First-principles data

compound; space group; functional; remark; ΔE_f [eV/atom]
monoclinic Ga2BAlN3As; Pm; SCAN; doubtful: it includes the strain energy of another functional's geometry; -0.64
orthorhombic TeOH2; Pca2_1; vdW-DF2; -; -0.11
Ca2SbH; P4/nmm; PET-MAD-S 1.6 (machine-learned potential); -; -1.05
trigonal TiNbAu; P-3m1; hybrid DFT (HSE06); -; -0.24
monoclinic ordered AlSb0.4As0.6; Cm; DFT (r2SCAN); -; -0.46
rhombohedral GaGeBi; R-3m; optPBE-vdW; -; 0.10
tetragonal HfVSi; P4/nmm; MACE-MPA-0 (machine-learned potential); -; -0.73
tetragonal KNaCdTe2; I-4m2; DFT (LDA); doubtful: it includes the strain energy of another functional's geometry; -0.72